With r2SCAN, we obtain for ScCuZn$_2$ (Fm$\bar{3}$m) an ε$_1$ at 633 nm of -5.8 and an optical dielectric constant (imaginary part, 633 nm) of 15. Calculations on Sc$_2$RuPd (P4/mmm) with r2SCAN yield an atomic volume of 17.0 Å^3/atom. Calculations on MnTa$_3$S$_6$ (P6$_3$22) with r2SCAN yield a plasma frequency ω$_p$ of 2.33 eV, an rms band velocity at the Fermi level of 3.72 ×10⁵ m/s, a bulk resistivity × electron mean free path of 34.4 ×10⁻¹⁶ Ω m², a ħω_p,min of 1.19 eV, a largest principal plasma frequency of 2.73 eV and a ρ$_{0λ}$ along the best axis of 24.9 ×10⁻¹⁶ Ω m². Calculations on Ti$_2$CrPd (P4/mmm) with r2SCAN + SOC yield a magnetic anisotropy constant K of -0.10 MJ/m³, an anisotropy energy E$_{ani}$ of -0.037 meV per magnetic atom and a net spin magnetization of 0.05 T. Calculations on KPa(PO$_4$)$_2$ (P$\bar{3}$) with r2SCAN yield a ΔH$_f$ of -2.85 eV per atom. With r2SCAN+rVV10, we obtain for C10H9NO6Zn (P-1) an electric field gradient (EFG) V$_{zz}$ at nitrogen nuclei of 2.61 ×10²¹ V/m², a nitrogen electric field gradient (EFG) asymmetry parameter of 0.83, an absolute value of eQV_zz/h at the nitrogen nucleus of 1.29 MHz, a max. NQR freq. (N) of 1.24 MHz, an electric field gradient (EFG) V$_{zz}$ at zinc nuclei of -3.50 ×10²¹ V/m² and a zinc electric field gradient (EFG) asymmetry parameter of 0.94. Calculations on Ba$_3$CaZn$_8$ (P3m1) with r2SCAN yield a bare Drude plasma energy of 3.16 eV, a smallest principal value of unscreened ħω_p of 2.71 eV, a position of the lowest plasmon resonance of 10.22 eV, a −ε′/ε″ (633 nm) of 0.14, a solar absorptance of an opaque sample of 36 % and a visible transmittance T$_{vis}$ at a film thickness of 10 nm of 23 %. With r2SCAN+U+rVV10, we obtain for Rb$_3$Cu$_2$Cl$_7$ (Ccce) a ΔH$_f$ of -1.53 eV per atom. Calculations on Mg$_3$Ni$_2$AuIn$_3$ (P$\bar{6}$2m) with r2SCAN yield a mean atoms-in-molecules (AIM) basin volume for Mg of 6.0 Å³, a mean atoms-in-molecules (AIM) basin volume for Ni of 19.5 Å³, a mean atoms-in-molecules (AIM) basin volume for Au of 30.5 Å³ and a mean atoms-in-molecules (AIM) basin volume for In of 23.8 Å³. With r2SCAN+rVV10, we obtain for K$_2$UOSe$_3$ (Immm) a m$_h$* along b of 0.41 m0, a m$_h$* (∥ c) of 6.5 m0 and a hole effective mass along [100] of 6.6 m0. Calculations on C$_{10}$H$_{10}$MnN$_4$O$_{10}$ (P2$_1$/c) with r2SCAN+rVV10 yield a mean Bader charge on manganese atoms of 1.57 e, a mean Bader charge on carbon atoms of 1.10 e, a mean Bader charge on oxygen atoms of -1.26 e, a mean Bader charge on nitrogen atoms of -1.33 e and a mean Bader charge on hydrogen atoms of 0.53 e. Calculations on NbVMo (Imma) with r2SCAN yield a ρλ along the worst axis of 16.0 ×10⁻¹⁶ Ω m².